Computed values

Calculations on TaO2Br in P4/mmm with revPBE (remark: doubtful) yield a m_e* of 0.41 m₀. With rev-vdW-DF2, we obtain for antifluorite Rb2O in Fm-3m, no. 225 a m_e* of 0.35 m₀. Calculations on W3MoO12 in I4mm (-1.6% uniaxial strain along [110]) with DFT-r2SCAN yield a m_e* of 0.27 m₀. Calculations on GaAl3O6 in Cm, no. 8 (+1.6% axial strain along [001] at fixed cross-section) with DFT-PBEsol yield a m_e* of 0.34 m₀.